{"formula": "amorphous SiO2 slab bearing 4.1 OH per square nanometer of surface", "case": "band of the Si-O stretch of OH bonded to Hf and Si (one mode per cell) at the reacting site after the step O-H* + O-Hf(OH)3* → (O)2Hf(OH)2* + H2O (earlier: HfCl4 binds at O-H and loses Cl as HCl, then H2O replaces the grafted group's Cl with OH, releasing HCl (three times)), cell area 1.5 nm²", "xc": "r2SCAN+rVV10", "remark": "such values missed their lab check in r2SCAN+rVV10; one small patch, and a learned potential made the glass; the product may have lower forms", "ω_harm [1/cm]": 868, "harmonic wavenumber with deuterium substituted for hydrogen [1/cm]": 883}
{"formula": "Si(001)-(2×1) surface terminated with hydrogen except at the reaction site", "case": "band of the Ge-H stretch of GeH bonded to Ge and two Si (one mode per cell) at the reacting site after the step Ge2H6(g) → Ge2H5* + H* (at the two atoms of one dimer (bare Ge and bare Ge)), cell area 2.4 nm²", "xc": "rev-vdW-DF2", "remark": "the product may have lower forms", "ω_harm [1/cm]": 1976}
{"formula": "hydroxylated monoclinic HfO2(-111), with 2.3 terminal OH and 2.3 bridging OH per nm²", "case": "band of the skeletal bend at C bonded to Mo and O (mixed with the skeletal bend at Mo bonded to five C and O; skeletal bend at O bonded to C and Hf; the 4th highest in wavenumber of 4 such; one mode per cell) at the reacting site after the step Mo(CO)6 → Mo(CO)5* + CO, 1.3 nm² cell", "xc": "rev-vdW-DF2", "remark": "such values missed their lab check in r2SCAN+rVV10; the product may have lower forms", "ω_harm [1/cm]": 324}